Compound & Symmetry & System & Theory & Remark & Defect formation energy [eV] \\
\hline
SeTe$_{7}$V$_{3}$W & R3m & W$_{\mathrm{Te}}^{0}$ (site 6 of 7), 36-atom cell, chemical potentials of the pure elements & rVV10 & - & 3.54 \\
Al$_{2}$As$_{3}$Ga$_{4}$Sb$_{3}$ & P3m1 & Vac$_{\mathrm{Al}}^{0}$ (next to 3 As and 1 Sb), 36-atom cell, chemical potentials of the pure elements & r2SCAN & doubtful & 3.60 \\
C$_{3}$Cr$_{2}$Ta$_{2}$ & P$\bar{1}$ & He$_{\mathrm{i}}^{0}$, 35-atom cell, chemical potentials of the pure elements & PBEsol & doubtful: it relaxed to a cell whose proportions differ from the given one's by over 8% & 3.58 \\
Al$_{3}$As$_{4}$In$_{3}$Sb$_{2}$ & Cm & Sb$_{\mathrm{In}}^{0}$ (next to 3 As and 1 Sb), 36-atom cell, chemical potentials of the pure elements & r2SCAN & - & 1.92 \\